DFT results

Compound & Theory & Remark & Smallest HSE06 direct gap between the first and second conduction bands near the band edge [eV] \\
\hline
body-centered tetragonal ZnO & HSE & or more & 3 \\